First-principles data

| Compound | Symmetry | Functional | Remark | ΔHf [eV/atom] | measured |
|---|---|---|---|---|---|
| Sr2ZrTiO6 | No. 38 | PBE | - | -3.2 | - |
| CaNi5 | No. 191 | LDA | doubtful | -0.1 | - |
| HfWCN | No. 156 | PBEsol | - | -0.7 | - |
| Sn3P4 | No. 176 | LDA | - | 0.3 | - |
| H3Cu2O3Cl | No. 166 | r2SCAN | - | -0.9 | Cu4Cl2(OH)6 (atacamite, Pnma): formation enthalpy = -396.2 kcal/mol |
| CoAl4 | No. 87 | MACE-MPA-0 (machine-learned potential) | - | -0.2 | CoAl4 (phase not stated): formation enthalpy = -38.5 kcal/mol (298 K) |
| Sr2HfSnO6 | No. 83 | PBE | doubtful: it includes the strain energy of another functional's geometry | -2.8 | - |
| Cd2Sn2AsP3 | No. 8 | PBE | - | -0.1 | - |
| In3As2Sb | No. 44 | r²SCAN+rVV10 | doubtful: it includes the strain energy of another functional's geometry | -0.3 | - |
| BaSrTi2O6 | No. 123 | revPBE | doubtful: it includes the strain energy of another functional's geometry | -3.1 | - |
| TiSnS4 | No. 10 | PBE+D3(BJ) | - | -0.9 | - |
| Hf2Ti2CN3 | No. 25 | rSCAN | doubtful: it includes the strain energy of another functional's geometry | -1.8 | - |
| Ta4Nb2C3N3 | P-62m | PBE+rVV10L | - | -0.8 | - |
| Hf3Si3N8 | No. 174 | r2SCAN | doubtful: it includes the strain energy of another functional's geometry | -1.4 | - |
| Ge2In2STe4 | No. 160 | rev-vdW-DF2 | - | -0.2 | - |
| ZrS2 | No. 225 | PBEsol | - | -1.3 | ZrS2 (hexagonal, P-3m1): formation enthalpy = -1.995 eV/atom (298 K) |